First-principles data

formula, symmetry, functional, volume [Å3/atom]
Ge6SSe2Te3, C2/m, DFT-LDA, 23